First-principles data

Crystal & Space group & System & Functional & Result \\
\hline
ordered Hf₀.₅Zr₁.₅Ag & P4mm, no. 99 & - & r²SCAN & density 8.764 g/cm³; mean distance to the nearest neighbour 3.011 Å; lattice constant a 3.248 Å; lattice constant c 11.99 Å; mean distance from the Ag site to its 12 nearest neighbours 3.095 Å \\
ordered Mg₀.₂₅Zn₀.₅Cd₀.₂₅Te₀.₂₅S₀.₂₅Se₀.₅ & Pm, no. 6 & - & GGA-PBEsol & bulk modulus 55 GPa \\
Au3Li & Pm-3m & - & r²SCAN & density of states within about 0.2 eV of the Fermi level 0.314 states/eV per atom; mean Fermi velocity 7.969 10⁵ m/s; Drude plasma energy (mean over directions) 6.654 eV; resistivity times mean free path, ρλ (mean over directions) 11.84 10⁻¹⁶ Ω m² \\
Pt₂Cu₅Ni & I4/mmm, no. 139 & +2% biaxial strain in the (100) plane & r²SCAN & calculated band gap 0.00 eV \\